First-principles data

Formula; Space group; System; Method; Result
BaPdAlSi2; I4mm; -; r2SCAN meta-GGA; formation energy per atom -0.48 eV atom⁻¹
TiTa3Si2; Fmm2; -; DFT (PBEsol); "lowest zone-centre optic mode frequency (negative when imaginary) 114.1 cm-1; electron-phonon coupling constant λ 0.408; electron mean free path (EMFP) at 300 K 4.426 nm"
PtNi5; Cmmm; on the lattice of CoNi5; HSE06 hybrid DFT; calculated energy band gap 0.00 eV
BaNbCuAs2; I-4m2; -; AM05; cell volume per atom 22.0 A^3/atom